PBEsol+DMFT gives NbMoWReSe8 (Pmm2) (+0.75% (010) biaxial strain) a calculated bandgap energy of 0.00 eV.
mBJ predicts that B3 BeTe (+1.6% (111) biaxial strain) has a directionally averaged hole effective mass (harmonic mean) of 0.340 mₑ.
AM05 predicts that Fe5CoSi2 (P-4m2) has an electronic density of states near the Fermi level (within about 0.2 eV) of 0.550 states/eV per atom, a spin polarization around the Fermi energy of 0.23 % and a maximum local spin moment of 2.578 μB.
DFT-HSE06 gives SrMg2Ti2O7 (P1) (Cm chemical order, 67% hetero-pairs) a total energy with respect to the Imm2-ordered phase of 126.0 meV atom⁻¹.